DFT results

3-hexyne adsorbed on bare θ-TaN(0001), ending in Ta (coverage 1.12 per nm², intact) was studied in rev-vdW-DF2 (remark: the surface is metastable, as it has a lower form), where its shortest bond from adsorbate C to surface Ta equals 2.26 Å.